rhombohedral CoSc$_{7}$Br$_{12}$ [R$\bar{3}$, rhombohedral], Co/Sc site exchange, charge: 0; r2SCAN+rVV10 (remark: ends as another defect, in which an exchanged atom lies far from the site that it was given); antisite pair formation energy (nearby sites): 6.14 eV
orthorhombic TiV$_{2}$Ru [Immm, orthorhombic], Ti/V site exchange, charge: 0; r²SCAN; antisite pair formation energy (nearby sites): 0.38 eV
tetragonal Sr$_{2}$Cu$_{2}$CoO$_{2}$S$_{2}$ [I4/mmm, tetragonal], Co/Cu site exchange, charge: 0; r²SCAN; antisite pair formation energy (nearby sites): 0.84 eV
monoclinic wolframite-type copper tungstate, Cu/W site exchange, charge: 0; r²SCAN; antisite pair formation energy (nearby sites): 3.13 eV
Y2Si2O7 [P21/m], Si and Y on each other's sites, charge: 0; r²SCAN (remark: ends as another defect, in which an exchanged atom lies far from the site that it was given); antisite pair formation energy (nearby sites): 5.10 eV
orthorhombic Ti$_{3}$TaC$_{4}$ [Cmmm, orthorhombic], Ta/Ti site exchange, charge: 0; r²SCAN; antisite pair formation energy (nearby sites): -0.03 eV
hexagonal SrAg$_{5}$ [P6/mmm, hexagonal], Ag/Sr site exchange, charge: 0; r²SCAN; antisite pair formation energy (nearby sites): 2.21 eV
tetragonal YTiSi [P4/nmm, tetragonal], Ti/Y site exchange, charge: 0; r²SCAN; antisite pair formation energy (nearby sites): 2.01 eV
monoclinic TiSn$_{9}$O$_{20}$ [C2/m, monoclinic], Sn/Ti site exchange, charge: 0; r²SCAN; antisite pair formation energy (nearby sites): -0.01 eV
GaAl3Sb4 [P-43m], Al and Ga on each other's sites, charge: 0; r2SCAN+rVV10; antisite pair formation energy (nearby sites): -0.01 eV
monoclinic SrTiGeO$_{5}$ [P2$_{1}$/c, monoclinic], Ge/Ti site exchange, charge: 0; r²SCAN; antisite pair formation energy (nearby sites): 0.66 eV
CaAl2S4 [Fddd], Al and Ca on each other's sites, charge: 0; r²SCAN (remark: ends as another defect, in which an exchanged atom lies far from the site that it was given); antisite pair formation energy (nearby sites): 3.12 eV
orthorhombic platinum digermanide (PtGe$_{2}$) [Pnnm, orthorhombic], Ge/Pt site exchange, charge: 0; r²SCAN; antisite pair formation energy (nearby sites): 2.20 eV
Pr3CBr5 [P-1], Br and C on each other's sites, charge: 0; r2SCAN+rVV10 (remark: ends as another defect, in which an exchanged atom lies far from the site that it was given); antisite pair formation energy (nearby sites): 4.15 eV
monoclinic titanium niobium oxide (TiNb$_{2}$O$_{7}$) [Cm, monoclinic], Nb/Ti site exchange, charge: 0; r²SCAN (remark: Another defect let the crystal relax to a form that is 3 meV per atom lower, so the crystal is unstable at 0 K, and these numbers are for the undistorted form); antisite pair formation energy (nearby sites): -0.80 eV
orthorhombic Ho$_{3}$Pt$_{2}$Ga$_{9}$ [Immm, orthorhombic], Ga/Pt site exchange, charge: 0; r²SCAN; antisite pair formation energy (nearby sites): 0.01 eV
tetragonal MgGa [I4$_{1}$/a, tetragonal], Ga/Mg site exchange, charge: 0; r²SCAN; antisite pair formation energy (nearby sites): 0.85 eV
211 MAX phase Zr$_{2}$AlC, Al/Zr site exchange, charge: 0; r²SCAN; antisite pair formation energy (nearby sites): 3.15 eV
monoclinic Ag$_{4}$P$_{2}$S$_{7}$ [C2/c, monoclinic], P/S site exchange, charge: 0; r²SCAN; antisite pair formation energy (nearby sites): 3.48 eV
hexagonal MgAuGa [P$\bar{6}$2m, hexagonal], Au/Ga site exchange, charge: 0; r²SCAN; antisite pair formation energy (nearby sites): 0.60 eV
rhombohedral Y$_{2}$Fe$_{17}$C$_{3}$ [R$\bar{3}$m, rhombohedral], Fe/Y site exchange, charge: 0; r²SCAN; antisite pair formation energy (nearby sites): 3.95 eV
rhombohedral Ca$_{4}$IrO$_{6}$ [R$\bar{3}$c, rhombohedral], Ca/Ir site exchange, charge: 0; r²SCAN; antisite pair formation energy (nearby sites): 3.04 eV
cubic Co$_{2}$MnGe [Fm$\bar{3}$m, cubic], Co/Mn site exchange, charge: 0; r²SCAN; antisite pair formation energy (nearby sites): 1.04 eV
orthorhombic Cd$_{4}$Te$_{3}$Se [Pmm2, orthorhombic], Cd/Te site exchange, charge: 0; r2SCAN+rVV10 (remark: ends as another defect, in which an exchanged atom lies far from the site that it was given); antisite pair formation energy (nearby sites): 2.08 eV
MgAl2O4 spinel [Fd-3m], Al and Mg on each other's sites, charge: 0; r²SCAN; antisite pair formation energy (nearby sites): 0.47 eV
hexagonal CaZnSn [P6$_{3}$mc, hexagonal], Sn/Zn site exchange, charge: 0; r²SCAN; antisite pair formation energy (nearby sites): 1.17 eV
CuAu-ordered Ga$_{2}$AsP [P$\bar{4}$m2, tetragonal], As/Ga site exchange, charge: 0; r²SCAN; antisite pair formation energy (nearby sites): 2.90 eV
monoclinic Ag$_{2}$CdSiSeS$_{3}$ [Cm, monoclinic], Ag/Cd site exchange, charge: 0; r²SCAN; antisite pair formation energy (nearby sites): 0.20 eV
L21 ScCu$_{2}$Ga, Cu/Ga site exchange, charge: 0; r²SCAN; antisite pair formation energy (nearby sites): 0.93 eV
B2 YMg, Mg/Y site exchange, charge: 0; r²SCAN; antisite pair formation energy (nearby sites): 1.06 eV
tetragonal TiTaC$_{2}$ [P4/mmm, tetragonal], Ta/Ti site exchange, charge: 0; r²SCAN; antisite pair formation energy (nearby sites): 0.09 eV
tetragonal Al$_{2}$SbAs [P$\bar{4}$m2, tetragonal], As/Sb site exchange, charge: 0; r2SCAN+rVV10; antisite pair formation energy (nearby sites): -0.17 eV